## Rb2AgCuBr4Cl2 in I4/mmm
r2SCAN+U+rVV10 results
permittivity at 633 nm (ε1): 0.33
permittivity at 633 nm (ε2): 1.9